Calculated properties

With GGA-PBEsol, we obtain for Cd2Mg4S3Te3 (P1, triclinic) a directional harmonic mean hole mass ⟨1/m_h*⟩⁻¹ of 0.466 m_e, a G_Hill of 14.62 GPa, an E_Hill of 39.71 GPa, a polycrystalline Poisson's ratio ν (Hill average) of 0.358 and a longitudinal acoustic velocity (polycrystalline average) of 4.082 km s⁻¹.

With vdW-DF2, we obtain for MgCd4S5 (R3m) a directional harmonic mean hole mass ⟨1/m_h*⟩⁻¹ of 0.344 m_e.

Calculations on SSe2Te3Zn6 (Pm, monoclinic) with r2SCAN-L yield a directional harmonic mean hole mass ⟨1/m_h*⟩⁻¹ of 0.274 m_e.

With r2SCAN+rVV10, we obtain for MgO8P2Pb (C2/m, monoclinic) a directional harmonic mean hole mass ⟨1/m_h*⟩⁻¹ of 2.018 m_e.

Calculations on KLi2BiS4 (I-42m) with GGA-PBEsol yield a directional harmonic mean hole mass ⟨1/m_h*⟩⁻¹ of 1.842 m_e, a G_Hill of 12.97 GPa, an E_Hill of 33.34 GPa, a second-order elastic constant C11 of 52.20 GPa and a second-order elastic constant C12 of 25.87 GPa.

Calculations on InN8Sc6Y (R3m, rhombohedral) with r2SCAN meta-GGA yield a directional harmonic mean hole mass ⟨1/m_h*⟩⁻¹ of 0.403 m_e.

With HISS, we obtain for ordered Ba2Sn0.5Ge0.5Se0.5S3.5 (P1, triclinic) (remark: doubtful) a directional harmonic mean hole mass ⟨1/m_h*⟩⁻¹ of 0.613 m_e.

With TASK, we obtain for Mg3O8Sb2 (R-3m, rhombohedral) (remark: doubtful) a directional harmonic mean hole mass ⟨1/m_h*⟩⁻¹ of 1.232 m_e.

With GGA-PBEsol, we obtain for Al3AsBP3 (Pmm2, orthorhombic) (remark: doubtful) a directional harmonic mean hole mass ⟨1/m_h*⟩⁻¹ of 0.458 m_e.

With GGA-PBEsol, we obtain for ordered Ga0.5Al0.5BAs2 (Pm, monoclinic) a directional harmonic mean hole mass ⟨1/m_h*⟩⁻¹ of 0.186 m_e, a G_Hill of 61.73 GPa, an E_Hill of 151.0 GPa, a highest phonon frequency at q = 0 for the cell used in the calculation of 635.5 cm^-1, a polycrystalline Poisson's ratio ν (Hill average) of 0.223 and an empirically estimated Vickers hardness of 9.321 GPa.

Calculations on Al4N3P (Cm, monoclinic) with PBEsol+D3(BJ) (remark: doubtful: the gap is so narrow that the bands may be inverted) yield a directional harmonic mean hole mass ⟨1/m_h*⟩⁻¹ of 0.384 m_e.

With GLLB-SC, we obtain for rock-salt silver monochloride a directional harmonic mean hole mass ⟨1/m_h*⟩⁻¹ of 0.694 m_e.

With N12, we obtain for GeLiNbOs (F-43m, cubic) a directional harmonic mean hole mass ⟨1/m_h*⟩⁻¹ of 0.475 m_e, a G_Hill of 97.04 GPa, an E_Hill of 251.0 GPa, a second-order elastic constant C11 of 281.9 GPa and a second-order elastic constant C12 of 162.4 GPa.

With optB88-vdW, we obtain for HfS5Se3Sn3 (R3m, rhombohedral) a directional harmonic mean hole mass ⟨1/m_h*⟩⁻¹ of 0.374 m_e.

With DFT-LDA, we obtain for B2GeSe4 (I422, tetragonal) a directional harmonic mean hole mass ⟨1/m_h*⟩⁻¹ of 0.352 m_e.

With r2SCAN+D3(BJ), we obtain for O4SSe3Te4 (Cm, monoclinic) a directional harmonic mean hole mass ⟨1/m_h*⟩⁻¹ of 0.704 m_e, a highest phonon frequency at q = 0 for the cell used in the calculation of 618.6 cm^-1 and an excess enthalpy over a mechanical mixture of P21/m TeOSe and P21/m TeOS of 1.150 meV atom⁻¹.

With r2SCAN+D3(BJ), we obtain for F2N2Zn (C2/m, monoclinic) (remark: doubtful) a directional harmonic mean hole mass ⟨1/m_h*⟩⁻¹ of 3.156 m_e.

With GGA-PBEsol, we obtain for HfO4V2 (Imma, orthorhombic) a directional harmonic mean hole mass ⟨1/m_h*⟩⁻¹ of 0.539 m_e, a G_Hill of 72.53 GPa, an E_Hill of 197.0 GPa, a largest local spin magnetic moment μ_spin of 1.737 Bohr magnetons and a polycrystalline Poisson's ratio ν (Hill average) of 0.358.

With GGA-PBEsol, we obtain for Ba2SiGeSe6 (C2) a directional harmonic mean hole mass ⟨1/m_h*⟩⁻¹ of 0.472 m_e and a highest phonon frequency at q = 0 for the cell used in the calculation of 454.1 cm^-1.

Calculations on PbSSeZn (P6_3mc, hexagonal) with r2SCAN meta-GGA (remark: doubtful) yield a directional harmonic mean hole mass ⟨1/m_h*⟩⁻¹ of 0.628 m_e.

Calculations on LiMgO3Tl (Imm2, orthorhombic) with DFT-LDA yield a directional harmonic mean hole mass ⟨1/m_h*⟩⁻¹ of 1.536 m_e.

With r2SCAN meta-GGA, we obtain for ordered Cs0.5K0.5InO (Cm, monoclinic) a directional harmonic mean hole mass ⟨1/m_h*⟩⁻¹ of 1.155 m_e.

With r2SCAN meta-GGA, we obtain for AgGa2PTe2 (I-4m2, tetragonal) (remark: doubtful) a directional harmonic mean hole mass ⟨1/m_h*⟩⁻¹ of 0.172 m_e.

With r2SCAN meta-GGA, we obtain for CdLiRbSSe (C222_1, orthorhombic) a directional harmonic mean hole mass ⟨1/m_h*⟩⁻¹ of 0.780 m_e, a highest phonon frequency at q = 0 for the cell used in the calculation of 352.8 cm^-1 and an excess enthalpy over a mechanical mixture of I-4m2 RbLiCdS2 and I-4m2 RbLiCdSe2 of 2.712 meV atom⁻¹.

Calculations on ordered NaTa0.5Nb0.5O3 (Imm2, orthorhombic) with MS0 (remark: doubtful) yield a directional harmonic mean hole mass ⟨1/m_h*⟩⁻¹ of 1.632 m_e.

With r2SCAN+D4, we obtain for ILiO6Sr2 (R-3, rhombohedral) (remark: doubtful) a directional harmonic mean hole mass ⟨1/m_h*⟩⁻¹ of 1.940 m_e.

With GGA-PBEsol, we obtain for ordered Sc0.4In0.4Ga0.2N (R-3m, rhombohedral) (remark: doubtful) a directional harmonic mean hole mass ⟨1/m_h*⟩⁻¹ of 0.650 m_e.

Calculations on K4NaAg3O4 (I-42m) with WC (remark: doubtful) yield a directional harmonic mean hole mass ⟨1/m_h*⟩⁻¹ of 1.926 m_e.

With DFT-LDA, we obtain for TiSiO4 (titanium orthosilicate) (I-4, tetragonal) (remark: doubtful) a directional harmonic mean hole mass ⟨1/m_h*⟩⁻¹ of 1.596 m_e.

Calculations on Ba3HfO9TiZr (P3m1, trigonal) with GGA-PBEsol (remark: doubtful) yield a directional harmonic mean hole mass ⟨1/m_h*⟩⁻¹ of 1.212 m_e.

Calculations on ordered BeMgS0.5Te1.5 (P-4m2, tetragonal) with PBEsol+D3 (remark: doubtful) yield a directional harmonic mean hole mass ⟨1/m_h*⟩⁻¹ of 0.534 m_e.

Calculations on HgPSeS2 (C2/m) with r2SCAN+D3(BJ) yield a directional harmonic mean hole mass ⟨1/m_h*⟩⁻¹ of 0.763 m_e.